Simulation summary

At the r2SCAN+rVV10 level, FE Hf0.5Zr0.5O2(001) (Pca2_1) between Si-terminated CoSi2(001) plates with no voltage across them (8 cation planes thick, ordered alloy, fluorite-type CoSi2 strained to fit the film, abrupt single-domain model, polarization counted from cubic fluorite, with 1/2 O removed and 1/2 F added for each outermost cation at its top interface, polarized away from the top interface, at the interface that the polarization points toward) (remark: not checked against measurements; the electrode is strained by up to 5.1%) shows an area-normalised count of contacts from film zirconium to electrode silicon of 15.1 per nm², a minimum d(Zr–Si) across the interface (film Zr, electrode Si) of 2.82 angstrom and a mean separation of film Zr and electrode Si atoms in contact across the interface of 2.92 angstrom.